First-principles data

According to rev-vdW-DF2, the band of the Hf-O stretch of O bonded to C and Hf (mixed with the O-C stretch of CH3 bonded to O; 2 modes per cell) at the reacting site before the step O-Hf(OMe)3* + H2S → O-Hf(OMe)2(SH)* + MeOH (earlier: Hf(OMe)4 monomer binds at O-H and loses OMe as MeOH) on low-cristobalite SiO$_{2}$(101) (single-silanol coverage: 4.9 nm⁻²) (1.6 nm² cell) (remark: such values missed their lab check in r2SCAN+rVV10; less sure, as it couples to atoms that were held) has an intensity-weighted average harmonic wavenumber of 477 cm-1.